{"formula": "Ti3Au2In3", "sg": "P-62m", "xc": "r2SCAN", "density of states at the Fermi level with spin-orbit coupling [per eV per atom]": 0.59}
{"formula": "Ba2Pd4GaSn", "sg": "P-3m1", "xc": "r2SCAN", "density of states at the Fermi level with spin-orbit coupling [per eV per atom]": 0.52}
{"formula": "Ca2HfPt4Ge3", "sg": "P-4m2", "xc": "r2SCAN", "density of states at the Fermi level with spin-orbit coupling [per eV per atom]": 0.54}
{"formula": "Pt12Zn3Ge", "sg": "P4/mmm", "xc": "r2SCAN", "density of states at the Fermi level with spin-orbit coupling [per eV per atom]": 0.88}
{"formula": "V4SnC2Se", "sg": "P-6m2", "xc": "r2SCAN", "density of states at the Fermi level with spin-orbit coupling [per eV per atom]": 0.53}
{"formula": "Ti6PtAl2", "sg": "P-62m", "xc": "r2SCAN", "density of states at the Fermi level with spin-orbit coupling [per eV per atom]": 0.87, "E_coh (SOC) [eV/atom]": 4.93}
{"formula": "HfRuRhGa", "sg": "F-43m", "xc": "r2SCAN", "density of states at the Fermi level with spin-orbit coupling [per eV per atom]": 0.08}
{"formula": "FeRh2Ir9", "sg": "P4/mmm", "xc": "r2SCAN", "density of states at the Fermi level with spin-orbit coupling [per eV per atom]": 0.87, "E_coh (SOC) [eV/atom]": 6.10}
{"formula": "Y2IrSn", "sg": "P21/m", "xc": "r2SCAN", "density of states at the Fermi level with spin-orbit coupling [per eV per atom]": 0.42}
{"formula": "YbMgAu", "sg": "Pnma", "xc": "r2SCAN", "density of states at the Fermi level with spin-orbit coupling [per eV per atom]": 1.41}
{"formula": "Pd2Au3In", "sg": "Fddd", "xc": "r2SCAN", "density of states at the Fermi level with spin-orbit coupling [per eV per atom]": 0.31}
{"formula": "TaNiSe3", "sg": "Ama2", "xc": "r2SCAN+rVV10", "density of states at the Fermi level with spin-orbit coupling [per eV per atom]": 0.49}
{"formula": "HfTiCSe", "sg": "P63mc", "xc": "r2SCAN", "density of states at the Fermi level with spin-orbit coupling [per eV per atom]": 0.23}
{"formula": "PuPt2GeH", "sg": "Cmcm", "xc": "r2SCAN", "density of states at the Fermi level with spin-orbit coupling [per eV per atom]": 0.37}
{"formula": "Ba3AuGa", "sg": "Fmmm", "xc": "r2SCAN", "density of states at the Fermi level with spin-orbit coupling [per eV per atom]": 0.83}
{"formula": "YPt2Au", "sg": "I4/mmm", "xc": "r2SCAN", "density of states at the Fermi level with spin-orbit coupling [per eV per atom]": 0.31}